First-principles data

1. rhombohedral Ga3O8ScZn2 in R-3m: GGA-PBEsol (remark: doubtful: it includes the strain energy of another functional's geometry) energy of mixing from ZnGa2O4 and ZnSc2O4 in the Fd-3m structure 25.94 meV/atom